{"compound": "wolframite-type MgWO4", "space_group": "P2/c", "system": "(110) surface, ending in O over O", "method": "DFT (r2SCAN)", "surface relaxation Δz of the outer O atoms (relative to the slab center, outward positive) [Å]": 0.15}
{"compound": "(0 0 1)-oriented tetragonal V2O5P surface", "system": "terminated by half a layer of V, with 2 O beneath", "method": "DFT (r2SCAN)", "surface relaxation Δz of the outer V atoms (relative to the slab center, outward positive) [Å]": -0.51}